wurtzite AlN with Sr on 25% of the cation sites and Sn on 25% of the cation sites, stress-free, one quasi-random Al24Sr12Sn12N48 cell
functional: r2SCAN+rVV10
remark: the gap is narrow, which makes responses unsure
mean Born effective charge of Al (perpendicular to c): 2.62 e
mean Born effective charge of Al (along c): 2.72 e
mean Born effective charge of Sr (perpendicular to c): 2.26 e
mean Born effective charge of Sr (along c): 2.30 e
mean Born effective charge of Sn (perpendicular to c): 3.27 e
mean Born effective charge of Sn (along c): 3.32 e